formula; space group; theory; DOS at the Fermi level [per eV per atom]
Pt2RhAl; Cmmm; r2SCAN; 0.65
SrCa3Pd8; #160; r2SCAN; 0.51
titanium diarsenide; #58; r2SCAN; 0.18
Au2ZnIn; #59; r2SCAN; 0.32
Co3PtN; Pm-3m; r2SCAN; 0.86
Ti4GaSnC2; #187; r2SCAN; 0.32
Pt5Cu6Ag; Cmmm; r2SCAN; 0.49
La2CoGe3; #69; r2SCAN; 0.21
SrCaMg2Ni; P4/mmm; r2SCAN; 0.57
YAu2Ge2; #139; r2SCAN; 0.24
Sc2TeSe; #194; r2SCAN; 0.37
Co2NiPd6; #69; r2SCAN; 0.80